Computed values

| Formula | Space group | Functional | Remark | Top optical phonon [cm-1] |
|---|---|---|---|---|
| Zn2TeS | I-42d | r²SCANh | without LO-TO splitting | 299 |
| BaMn4O12Sr3 | Im-3m | r²SCAN+U | without LO-TO splitting | 730 |
| InTaO2F4 | P21/c | HSE06 | without LO-TO splitting | 991 |
| GeWO4 | P-421m | r²SCANh | without LO-TO splitting | 992 |